DFT results

crystal & symmetry & case & experiment & theory & electron work function [eV] \\
\hline
Y2Rh2IrAuHg2 & Pmmm & (103) surface & - & r2SCAN+rVV10 & 4.0 \\
Hf3PtC2(0001) slab & P63/mmc & - & - & r²SCAN & 4.0 \\
TaMnCo2 & Fm-3m & (110) surface & - & r²SCAN & 4.7 \\
HfW4C5 & R-3m & (01-12) surface & - & r²SCAN & 4.2 \\
CoSi & P21/c & (012) surface, no spin & CoSi (P213): work function = 4.87 eV (polycrystal) & r²SCAN & 4.8 \\
Pd7B3(10-10) slab & P63mc & - & - & r²SCAN & 4.7 \\
CeSm2Ru2 & C2/c & (20-1) surface & - & r²SCAN & 3.1 \\
LiSc2S3(10-12) slab & P-3m1 & - & - & r²SCAN & 3.3 \\
YCrRu(011) slab & Imma & - & - & r²SCAN & 2.7 \\
ZnSn3Sb2(012) slab & Pmma & - & - & r2SCAN+rVV10 & 4.3 \\
LiPt2Al(100) slab & P21 & - & - & r²SCAN & 4.1 \\
AcCoNi2 & R-3m & (10-17) surface & - & PBEsol & 3.4 \\
Mn4Si2B(110) slab & I4/mmm & - & - & r²SCAN & 3.9 \\
FePdSi & Pnma & (110) surface & - & r²SCAN & 4.5 \\
YFeC(103) slab & P42/mmc & - & - & r²SCAN & 3.3 \\
Au3Ga4Al2(0001) slab & P-3m1 & - & - & r²SCAN & 4.5 \\
Cu4Ti3S6(100) slab & P21/m & - & - & r²SCAN & 4.8 \\
Mn2Fe2Co(20-25) slab & R-3m & - & - & r²SCAN & 3.6 \\
InSn2Sb(011) slab & Pmmn & - & - & r2SCAN+rVV10 & 4.4 \\
LuFe4Si2(121) slab & Pnnm & - & - & r²SCAN & 4.2 \\
Nb2Mn(101) slab & I4/mmm & spin-restricted & - & r²SCAN & 3.3 \\
Co6Al19(100) slab & C2/m & spin-restricted & - & r²SCAN & 4.1 \\
NaCdBi(112) slab & Pnma & - & - & r2SCAN+rVV10 & 3.9 \\
Sc2Au4ZnAl(101) slab & P4/mmm & - & - & r²SCAN & 4.6 \\